formula & space group & method & result \\
\hline
RbZrSF3 & Pmma & r2SCAN+rVV10 & mean atomic volume 21 Å³ per atom \\
CsCl-type ScZn & - & r2SCAN & bulk resistivity at room temperature 20 μΩ cm \\
HgZnSiTe4 & I-4 & evGW0 & computed energy band gap 1.9 eV \\
orthorhombic Na$_{2}$Ca$_{3}$AgAs$_{3}$ & Amm2 & HSE06 & computed minimum direct band gap 1.15 eV; density ρ 3.93 g/cm³; formation energy ΔE$_{cp}$ relative to the most competing phases 2 meV per atom \\